Calculated properties

[r²SCAN] underdense amorphous InGaZnO4 of density 4.75 g/cm³, 24 In atoms, defect-free quenched configuration #8 (remark: such values missed their lab check, which had only other elements; a learned potential made the glass): mean absolute ¹¹⁵In quadrupolar coupling constant C_Q over all sites = 188 MHz, mean absolute ¹¹⁵In quadrupolar coupling constant C_Q over the 5 sites coordinated by 4 O atoms = 197 MHz, mean absolute ¹¹⁵In quadrupolar coupling constant C_Q over the 14 sites coordinated by 5 O atoms = 192 MHz, mean absolute ¹¹⁵In quadrupolar coupling constant C_Q over the 5 sites coordinated by 6 O atoms = 166 MHz